DFT results

compound, space group, method, remark, result
Ag2GaAlO4, I-4, r²SCAN, doubtful: the cell is unstable against strain in DFT, shear modulus (Hill average) 20.34 GPa; Young's modulus (Hill average) 57.81 GPa; elastic constant C11 157.0 GPa; elastic constant C12 122.5 GPa; elastic constant C13 107.5 GPa; elastic constant C33 127.7 GPa
Pd3AsSe, C2/m, PET-OMAD-S (machine-learned potential), -, shear modulus (Hill average) 27.18 GPa; Young's modulus (Hill average) 74.79 GPa; Poisson's ratio (Hill average) 0.376; longitudinal speed of sound in a polycrystal 3.904 km/s; transverse speed of sound in a polycrystal 1.740 km/s; elastic Debye temperature 225.1 K